According to DD-r2SCAN, a boron–magnesium defect pair (B_C–Mg_Si) in 4H-SiC (#186) (hexagonal Si site plus cubic (k) C site, M(q = 0) = 1 μ_B, M(q = -1) = 0 μ_B) (remark: one charge is never the lowest (negative U); such barriers missed their lab check, and real ones can be far lower) has a Marcus hole-capture barrier, q = -1 of 0.15 eV.

According to harmonic transition-state theory on optB88-vdW//rev-vdW-DF2, Si2Cl6* → SiCl2SiCl3* + Cl* on a CoSi(100) slab (Co/Si-terminated) with a preadsorbed Cp coverage of 1.9 nm⁻² (in-plane cell area 1.56 nm²) (remark: the same calculation in rev-vdW-DF2 missed its lab check on clean surfaces' barriers; may be too fast, as any rise to the separated fragments isn't counted) has a lg(k_fwd/s⁻¹) at 200 °C of 12.1, a lg(k_fwd/s⁻¹) at 300 °C of 12.2, a lg(k_fwd/s⁻¹) at 400 °C of 12.3 and a log10(sr) at 300 °C, with sr the reactive sticking coefficient without blocking by the layer of 0.0.

At the RPBE ΔSCF on r2SCAN+rVV10 geometries level, a surface O atom (bonded to Ir, and to Al of the adsorbate; 0.9 Å above the adsorbate-free surface's top heavy atom) beside reacted AlH3(NMe3) (split into C3H11AlN (on Ir and O) and H (on Ir)) on p(2×2)-O/Ir(111) (0.25 ML, fcc hollow) (at a coverage of 0.98/nm²) (remark: its lab check passed, but had no case like this; other products may be lower) shows a binding energy of the O 1s photoemission line (zero at the Fermi level, calibrated using one measured line) of 528.60 eV.

According to LAK on r2SCAN geometries, an O atom (bonded to 4 Zn; 2.40 Å from the defect) at interstitial H (charge -1; as H on metal; nearest metals Zn at 1.9 Å, In at 1.9 Å, Zn at 2.1 Å, Zn at 2.2 Å and In at 3.4 Å) in amorphous multicomponent oxide with In, Ga and Zn cations in a mole ratio of 2:1:3 (remark: such values missed their lab check; a learned potential made the glass; usually not the lowest form at this charge; includes a lasting rearrangement of the glass) has a ¹⁷O NMR quadrupolar coupling parameter C_Q of 2.00 MHz.